Computed values

Task: estimate the PBEsol result for alpha-quartz GeO2 in P3221 (+1% biaxial strain in the (0001) plane).
Answer: lattice strain perpendicular to the (0001) planes -0.461 %

Task: estimate the WC result for CoCuAl2 in P4/mmm (at a pressure of 4 GPa).
Answer: theoretical band gap 0.00 eV

Q: What does HSE06 give for ordered Ge0.75Si0.25 in R3m (ε_biax = -1% in the (10-10) plane)?
A: The theoretical band gap is 0.86 eV.

Q: What does MEAM (force field) give for Co3Cu in P-3m1 (+1.5% equibiaxial strain in (11-20), other strain components zero)?
A: The strain energy Es is 6.409 meV atom⁻¹ and the average in-plane stress (σxx + σyy)/2 (tensile > 0) is 5.855 GPa.

Task: estimate the RPBE result for Si3GeN4SeO in P1 (P1 order with 42% unlike pairs).
Answer: theoretical band gap 3.74 eV

Q: What does PBE give for CdZn3S2Se2 in P3m1 (remark: doubtful)?
A: The relative permittivity εr (electronic contribution, averaged over directions) is 6.934 and the isotropically averaged refractive index n(λ → ∞) is 2.633.

Q: What does GFN1-xTB (tight binding) give for Si2CN4 in Aea2 (ε_biax = +2% in the (001) plane)?
A: The electron effective mass is 1.49 mₑ.

Q: What does PBEsol give for IrPtGe2 in Pmn2_1 (ε_biax = -0.8% in the (001) plane)?
A: The volume is 15.6 Å³ per atom.

Task: estimate the LDA result for ordered Ge0.125Si0.875 in Pm (under +3% shear between [010] and [100]).
Answer: strain energy Es 2.677 meV atom⁻¹ and τ 1.418 GPa

Task: estimate the optB88-vdW result for Na6SiTe in P-6m2 (remark: doubtful: the cell isn't fully relaxed).
Answer: density of states within about 0.2 eV of the Fermi energy 0.248 states/eV per atom

Task: estimate the PBEsol result for TaWN2 in P-6 (using the TaTiN2 cell parameters).
Answer: mean nearest-neighbour distance 2.050 Å and mean distance d_avg of the 6 nearest atoms from the W site 2.112 Å

Q: What does PBEsol give for MoCo2B4 in Immm (+3% equibiaxial strain in (010), other strain components zero)?
A: The mean nearest-neighbour distance is 1.977 Å, the distance from boron to the closest atom in its first coordination shell is 1.834 Å and the longest B–X distance (X = first-shell neighbor) is 2.067 Å.

Q: What does PET-OMat-S (machine-learned potential) give for gamma′-Cu3Al (ε_biax = +1% in the (010) plane)?
A: The volume is 12.5 Å³ per atom.

Q: What does PBE give for Co4Al3Fe in Im-3m?
A: The lattice parameter along the a axis is 5.709 Å, the calculated density is 6.649 g/cm^3 and the mean nearest-neighbour distance is 2.472 Å.

Task: estimate the PBE+D3(BJ) result for TeO3 in R-3c.
Answer: lowest zone-centre optic mode frequency (negative when imaginary) 157.2 1/cm

Task: estimate the PBE0@PBE result for an isolated sheet of Pt3TeS2Se3.
Answer: IP 6.41 eV

Task: estimate the PBEsol result for Ga2Al2AsSb3 in R3m.
Answer: lowest zone-centre optic mode frequency (negative when imaginary) 36.38 1/cm

Task: estimate the r²SCAN+rVV10 result for vacancy-ordered double perovskite cesium hexachlorostannate (remark: doubtful: it includes the strain energy of another functional's geometry).
Answer: E_f -1.87 eV atom⁻¹

Q: What does PBE give for Sc2AlN3 in C2/m (remark: doubtful)?
A: The electron effective mass is 0.32 mₑ.

Q: What does GFN1-xTB (tight binding) give for CoAuNi2Si4 in Pm (remark: doubtful: it relaxed to a cell whose proportions differ from the given one's by over 8%)?
A: The lowest zone-centre optic mode frequency (negative when imaginary) is 64.59 1/cm.

Task: estimate the PET-OMat-S (machine-learned potential) result for ordered Sc0.5Ga0.5N in P4/mmm (using the ScInN2 cell parameters).
Answer: elastic stiffness c44 131.7 GPa

Task: estimate the HSE06 result for h-boron nitride.
Answer: theoretical band gap 4.78 eV
Measurements on BN (P63/mmc) find a band gap of 6.5 eV (hexagonal, approximate value).

Q: What does PBE give for FeBi in Cmcm (remark: not the ground state)?
A: The density of states within about 0.4 eV of the Fermi energy is 1.226 states/eV per atom and the largest local spin magnetic moment μ_spin is 2.291 Bohr magnetons.

Q: What does PBE give for Al3PAs2 in Imm2 (at a pressure of 3 GPa)?
A: The volume is 21.8 Å³ per atom.